DFT results

LDA run on AlLa₂Si (P2₁/m), (100) slab, 11.7 Å thick film finished: calculated band gap = 0.00 eV
r2SCAN run on Zn₂CoTi₃ (P4/mmm), (101) slab, 11.5 Å thick film (remark: doubtful: two programs disagree under PBEsol) finished: largest spin moment on one atom = 1.388 μB
r2SCAN run on ScGaAl (P-6m2), Zn substituting for Ga, 1 in 12 finished: density of states within about 0.4 eV of the Fermi level = 0.346 states/eV per atom
HSE06 run on stannite ZnCu₂SiTe₄ (I-42m), Sb_Zn defect, 1-in-4 replacement finished: calculated gap between filled and empty levels = 0.000 eV
r2SCAN run on Ni₂Pd₂GeSi (P4mm), Au_Ni defect, 1-in-8 replacement finished: lattice constant a = 3.615 Å, lattice constant c = 6.179 Å, mean distance from the doped site to its 12 nearest neighbours = 2.668 Å, change in volume per atom = 3.257 %
HSE06 run on Bi₂Zn₂Ca (P-3m1), (10-11) slab, 3.5 Å thick film finished: electron affinity = 3.38 eV
r2SCAN run on Al₂Ga₂NP₃ (P1), V_P[0] defect (site 2 of 3), relative to the pure elements, supercell of 32 atoms finished: defect formation energy = 2.98 eV
HSE06 run on AgAu₄Pd₄ (I4/mmm) finished: calculated band gap = 0.00 eV
optB88-vdW run on AlCuPt₂ (P4/mmm) finished: density of states within about 0.4 eV of the Fermi level = 0.215 states/eV per atom
r2SCAN+SOC run on LaSnSe (P4/nmm), (100) surface, 12.5 Å film finished: density of states within about 0.2 eV of the Fermi level = 0.533 states/eV per atom
MS-B86bl run on TiIrAl2 (I-4m2), (100) surface, 9.7 Å film (remark: doubtful: it includes the strain energy of another functional's geometry) finished: surface energy = 1.92 J/m2
r2SCAN run on HgPt, film, in (110) orientation,, thickness ≈ 8 Å, Mn substituted for the outermost Hg finished: net moment = 1.22 μB/atom
MACE-MPA-0 (machine-learned potential) run on BeCs₂O₂ (C2/m) finished: lowest optical phonon at the zone centre (negative if imaginary) = 52.11 cm⁻¹
PBEsol+D3(BJ) run on Al₂GaAsSb₂ (I-4m2), (100) slab, 8.5 Å thick film finished: electron affinity = 4.13 eV
r2SCAN run on Mn₄TiSc (F-43m), Ti_Sc[0] defect, 24 atoms/cell (remark: doubtful) finished: mean outward shift of the defect site's first shell of neighbours = -0.019 Å, largest shift of a host atom = 0.021 Å
r2SCAN run on Hf2AsP (P63/mmc), (11-20) surface, 9.2 Å film finished: calculated band gap = 0.00 eV